gaseous BiF4, name: bismuth tetrafluoride by binary-encounter-Bethe (BEB) theory on G0W0 levels//ωB97X-D3(BJ) (remark: not checked against measurements) → total EI cross section (12 eV) 0.00852 Å², total EI cross section (15 eV) 0.0906 Å², total EI cross section (20 eV) 1.45 Å², total EI cross section (30 eV) 4.07 Å², total EI cross section (50 eV) 6.85 Å², total EI cross section (70 eV) 7.98 Å²
gaseous Zn(O2CH)2, name: bis(formato)zinc by binary-encounter-Bethe (BEB) theory on Hartree-Fock orbitals with an ωB97M-V threshold (remark: not checked against measurements) → total EI cross section (12 eV) 0.0510 Å²
gaseous Cu(hfac)2, name: bis(hexafluoroacetylacetonato)copper by binary-encounter-Bethe (BEB) theory on G0W0 levels//ωB97X-D3(BJ) (remark: not checked against measurements) → total EI cross section (12 eV) 0.385 Å², total EI cross section (15 eV) 1.57 Å², total EI cross section (20 eV) 6.32 Å², total EI cross section (30 eV) 17.5 Å², total EI cross section (50 eV) 30.2 Å², total EI cross section (70 eV) 35.6 Å²
gaseous SnH3Et, name: ethyltrihydridotin by binary-encounter-Bethe (BEB) theory on G0W0 levels//ωB97X-D3(BJ) (remark: not checked against measurements) → total EI cross section (12 eV) 0.381 Å², total EI cross section (15 eV) 1.93 Å², total EI cross section (20 eV) 4.86 Å², total EI cross section (30 eV) 8.72 Å², total EI cross section (50 eV) 11.3 Å², total EI cross section (70 eV) 11.5 Å²
gaseous WOCl4(thf), name: tetrachlorooxo(tetrahydrofuran)tungsten by binary-encounter-Bethe (BEB) theory on Hartree-Fock orbitals with an ωB97M-V threshold (remark: not checked against measurements; its ionization threshold is unsure) → total EI cross section (12 eV) 0.180 Å², total EI cross section (15 eV) 2.20 Å², total EI cross section (20 eV) 8.03 Å², total EI cross section (30 eV) 17.0 Å², total EI cross section (50 eV) 25.1 Å², total EI cross section (70 eV) 27.1 Å²
gaseous AsO(OH), name: hydroxooxoarsenic by binary-encounter-Bethe (BEB) theory on G0W0 levels//ωB97X-D3(BJ) (remark: not checked against measurements) → total EI cross section (12 eV) 0.0891 Å², total EI cross section (15 eV) 0.753 Å², total EI cross section (20 eV) 2.18 Å², total EI cross section (30 eV) 4.34 Å², total EI cross section (50 eV) 6.31 Å², total EI cross section (70 eV) 6.88 Å²